Calculated properties

Crystal; Case; Method; Remark; Reaction threshold energy from thermochemistry at 0 K [eV]
gas-phase dissociative electron attachment e⁻ + Si(nBu)Cl2 → Si(nBu)Cl⁻ + Cl; -; r²SCAN-D4//ωB97X-D3(BJ); not checked against measurements; 2.62
gas-phase ion-pair formation e⁻ + Hf(iPr)Cl3 → HfCl3⁻ + iPr⁺ + e⁻; -; B2GP-PLYP-D3(BJ)//ωB97X-D3(BJ); not checked against measurements; 9.08
gas-phase ion-pair formation e⁻ + CrO2H(OiPr) → CrO2(OiPr)⁺ (rearranged) + H⁻ + e⁻; -; B2GP-PLYP-D3(BJ)//ωB97X-D3(BJ); not checked against measurements; 9.83
dissociative attachment process e + WH2Cl2 → Cl + WH2Cl⁻ in the gas phase; -; B2GP-PLYP-D3(BJ)//ωB97X-D3(BJ); not checked against measurements; 3.05
the gas-phase dissociative ionization e⁻ + PhNHMe → C7H8N (SMILES C[N]c1ccccc1) + H⁺ + 2 e⁻; parent molecule: N-methylaniline; CCSD(T)//ωB97X-D3(BJ); -; 17.37
gas-phase dissociative ionization e⁻ + NiCl2(NMe3) → NiCl2 + NMe3⁺ + 2 e⁻; -; ωB97M-V//ωB97X-D3(BJ); not checked against measurements; 9.11
gas-phase ion-pair formation e⁻ + Co(CO)(NO)(OH2) → Co(NO)(OH2)⁻ (as loosely held pieces) + CO⁺ + e⁻; -; ωB97M-V//ωB97X-D3(BJ); "not checked against measurements; unsure, as CCSD(T) disagrees; spin-contaminated"; 14.85
gas-phase dissociative electron attachment e⁻ + AlCpMe2 → AlMe2⁻ + Cp; -; B2GP-PLYP-D3(BJ)//ωB97X-D3(BJ); not checked against measurements; 2.58
electron-impact fragmentation of CF3OCF3 gas into the cation CF3OCF2⁺ and the atomic anion F⁻; parent molecule: bis(trifluoromethyl) ether; CCSD(T)//ωB97X-D3(BJ); not checked against measurements; 10.21
gas-phase dissociative electron attachment e⁻ + AlH(tBu) → Al(tBu) + H⁻; -; PBE0-D3(BJ)//ωB97X-D3(BJ); not checked against measurements; 1.45
gas-phase dissociative ionization e⁻ + InMe2(OH) → InMe2 + OH⁺ + 2 e⁻; -; B2GP-PLYP-D3(BJ)//ωB97X-D3(BJ); not checked against measurements; 16.90
gas-phase CO⁺ formation via e⁻ + Fe(CO)3(N2) → Fe(CO)2(N2) + CO⁺ + 2e⁻; -; B2GP-PLYP-D3(BJ)//ωB97X-D3(BJ); "not checked against measurements; the double hybrid and the other functionals disagree; spin-contaminated; a ground state's spin is unsure; an electronic state is unsure"; 16.10
gas-phase DI channel e⁻ + PH2Br → 2e⁻ + PH2⁺ + Br; -; ωB97M-V//ωB97X-D3(BJ); not checked against measurements; 12.39
gas-phase dissociative ionization e⁻ + SnCl(NMe2) → SnCl⁺ + NMe2 + 2 e⁻; -; PBE0-D3(BJ)//ωB97X-D3(BJ); not checked against measurements; 9.86
gas-phase dissociative ionization e⁻ + GeMe(OMe)3 → GeMe(OMe)2 + OCH3⁺ (rearranged) + 2 e⁻; -; r²SCAN-D4//ωB97X-D3(BJ); not checked against measurements; 11.09
gas-phase negative ion formation via e⁻ + CF2ICF2I → CF2ICF2 + I⁻; parent molecule: tetrafluoro-1,2-diiodoethane; r²SCAN-D4//ωB97X-D3(BJ); not checked against measurements; -0.99